Pt2AgZn (R-3m)
functional: r2SCAN
unscreened plasma frequency: 7.28 eV
root-mean-square Fermi velocity: 8.43 ×10⁵ m/s
λ × ρ0: 8.41 ×10⁻¹⁶ Ω m²
minimum plasma energy ħω_p: 6.94 eV
max. plasma freq.: 7.45 eV
ρ0λ along the best axis: 7.37 ×10⁻¹⁶ Ω m²

Ir7Zn (Fm-3m)
functional: r2SCAN
unscreened plasma frequency: 7.51 eV
root-mean-square Fermi velocity: 6.12 ×10⁵ m/s
λ × ρ0: 5.91 ×10⁻¹⁶ Ω m²

Sc3Pd2CuAl3 (P-62m)
functional: r2SCAN
unscreened plasma frequency: 4.11 eV
root-mean-square Fermi velocity: 4.68 ×10⁵ m/s
λ × ρ0: 15.1 ×10⁻¹⁶ Ω m²
minimum plasma energy ħω_p: 3.13 eV
max. plasma freq.: 5.57 eV
ρ0λ along the best axis: 9.66 ×10⁻¹⁶ Ω m²

Ba2Pd6Sb (C2/m)
functional: r2SCAN
unscreened plasma frequency: 3.41 eV
root-mean-square Fermi velocity: 4.00 ×10⁵ m/s
λ × ρ0: 18.8 ×10⁻¹⁶ Ω m²
minimum plasma energy ħω_p: 2.82 eV
max. plasma freq.: 4.29 eV
ρ0λ along the best axis: 12.3 ×10⁻¹⁶ Ω m²

Ba2PdPtIn4 (Amm2)
functional: r2SCAN
unscreened plasma frequency: 3.63 eV
root-mean-square Fermi velocity: 5.79 ×10⁵ m/s
λ × ρ0: 22.9 ×10⁻¹⁶ Ω m²
minimum plasma energy ħω_p: 3.54 eV
max. plasma freq.: 3.69 eV
ρ0λ along the best axis: 22.4 ×10⁻¹⁶ Ω m²

Mg5Ag4Zn2 (P-1)
functional: r2SCAN
unscreened plasma frequency: 6.95 eV
root-mean-square Fermi velocity: 11.3 ×10⁵ m/s
λ × ρ0: 12.2 ×10⁻¹⁶ Ω m²
minimum plasma energy ħω_p: 6.35 eV
max. plasma freq.: 7.24 eV
ρ0λ along the best axis: 11.0 ×10⁻¹⁶ Ω m²

CaNiAl2 (Cmcm)
functional: r2SCAN
unscreened plasma frequency: 4.63 eV
root-mean-square Fermi velocity: 5.83 ×10⁵ m/s
λ × ρ0: 13.9 ×10⁻¹⁶ Ω m²
minimum plasma energy ħω_p: 3.77 eV
max. plasma freq.: 5.13 eV
ρ0λ along the best axis: 11.8 ×10⁻¹⁶ Ω m²

Ta3V8Al (R3m)
functional: r2SCAN
unscreened plasma frequency: 2.62 eV
root-mean-square Fermi velocity: 1.91 ×10⁵ m/s
λ × ρ0: 14.8 ×10⁻¹⁶ Ω m²
minimum plasma energy ħω_p: 2.38 eV
max. plasma freq.: 2.73 eV
ρ0λ along the best axis: 13.6 ×10⁻¹⁶ Ω m²

Na2PdCl5 (Cmcm)
functional: r²SCAN+rVV10
unscreened plasma frequency: 2.36 eV
root-mean-square Fermi velocity: 8.38 ×10⁵ m/s
λ × ρ0: 73.8 ×10⁻¹⁶ Ω m²
minimum plasma energy ħω_p: 0.10 eV
max. plasma freq.: 4.08 eV
ρ0λ along the best axis: 24.7 ×10⁻¹⁶ Ω m²

Li2Sm2Ge3 (Cmcm)
functional: r2SCAN
unscreened plasma frequency: 2.07 eV
root-mean-square Fermi velocity: 4.24 ×10⁵ m/s
λ × ρ0: 53.1 ×10⁻¹⁶ Ω m²
minimum plasma energy ħω_p: 1.40 eV
max. plasma freq.: 2.40 eV
ρ0λ along the best axis: 39.1 ×10⁻¹⁶ Ω m²

BaNi5As2 (Immm)
functional: r2SCAN
unscreened plasma frequency: 2.91 eV
root-mean-square Fermi velocity: 2.64 ×10⁵ m/s
λ × ρ0: 17.6 ×10⁻¹⁶ Ω m²
minimum plasma energy ħω_p: 2.25 eV
max. plasma freq.: 3.32 eV
ρ0λ along the best axis: 13.6 ×10⁻¹⁶ Ω m²

Zn5Al3 (R-3m)
functional: r2SCAN
unscreened plasma frequency: 10.27 eV
root-mean-square Fermi velocity: 15.0 ×10⁵ m/s
λ × ρ0: 7.18 ×10⁻¹⁶ Ω m²
minimum plasma energy ħω_p: 9.36 eV
max. plasma freq.: 10.70 eV
ρ0λ along the best axis: 6.71 ×10⁻¹⁶ Ω m²

Nb6VSn (Pm-3)
functional: r2SCAN
unscreened plasma frequency: 2.64 eV
root-mean-square Fermi velocity: 2.74 ×10⁵ m/s
λ × ρ0: 21.6 ×10⁻¹⁶ Ω m²
transport spin polarization: 6 %

Nb2CoIr9 (P4/mmm)
functional: r2SCAN
unscreened plasma frequency: 4.58 eV
root-mean-square Fermi velocity: 4.47 ×10⁵ m/s
λ × ρ0: 11.3 ×10⁻¹⁶ Ω m²
minimum plasma energy ħω_p: 3.07 eV
max. plasma freq.: 5.17 eV
ρ0λ along the best axis: 8.83 ×10⁻¹⁶ Ω m²

La2Au (Pnma)
functional: r2SCAN
unscreened plasma frequency: 2.81 eV
root-mean-square Fermi velocity: 3.25 ×10⁵ m/s
λ × ρ0: 20.9 ×10⁻¹⁶ Ω m²
minimum plasma energy ħω_p: 2.13 eV
max. plasma freq.: 3.10 eV
ρ0λ along the best axis: 16.2 ×10⁻¹⁶ Ω m²

NbMoSi4 (P2)
functional: r2SCAN
unscreened plasma frequency: 2.10 eV
root-mean-square Fermi velocity: 2.89 ×10⁵ m/s
λ × ρ0: 37.1 ×10⁻¹⁶ Ω m²
minimum plasma energy ħω_p: 1.81 eV
max. plasma freq.: 2.23 eV
ρ0λ along the best axis: 31.9 ×10⁻¹⁶ Ω m²